Simulation summary

Pd13Co2Ti2Hf3 (C2/m)
functional: PBEsol+DMFT at 600 K with a fixed double counting, paramagnetic
paramagnetic DMFT band gap: 0.0 eV
mass enhancement m*/m from DFT+DMFT: 1.82
Sommerfeld coefficient γ per formula unit from DMFT: 45.7 mJ/(mol K²)
highest DMFT-calculated instantaneous local moment along the quantization axis: 1.61 μB
largest long-lived local moment of the paramagnet along a single axis from dynamical mean-field theory: 0.69 μB

Zn2MgO3 (P2_1)
functional: r²SCAN
V/N: 12 A^3/atom

PbSn2 (C2/m), (310) surface
functional: r²SCAN
E_surf: 0.6 J m⁻²

Cu3Co2Y (P6/mmm)
functional: GGA-PBEsol
V/N: 14 A^3/atom

Mn4Fe3Sb3 (R3m)
functional: r2SCAN+rVV10
E_form: -0.1 eV per atom

VScAsSe2 (P2/m)
functional: r2SCAN+rVV10
remark: the magnetic order is undecided
total magnetic moment per atom: 0.1 μ_B/atom

Mo2SiO6 (P21)
functional: r²SCAN
calculated density: 4.91 g cm⁻³
E_compound − E_competing phases: 48 meV/atom
atomisation energy per atom: 6.03 eV per atom
total DOS at the Fermi energy: 0.11 per eV per atom

AlCoB (Pmmm)
functional: r²SCAN
calculated density: 5.55 g cm⁻³
E_compound − E_competing phases: 97 meV/atom
atomisation energy per atom: 5.10 eV per atom
total DOS at the Fermi energy: 0.26 per eV per atom